HSE predicts that Ge on Al's site next to Ti on Al's site in wurtzite AlN in P63mc (charge +1, spin 1/2, about Cs symmetry, nucleus: Al with 4 N at 1.87 to 1.90 Å, 2.97 Å from the atom with the most spin, mean of 2 alike) (remark: the isotropic part lacks core polarization) has a ²⁷Al isotropic hyperfine coupling constant of 4.55 MHz and a ²⁷Al dipolar hyperfine coupling b (A_∥ = a_iso + 2b) of 0.68 MHz.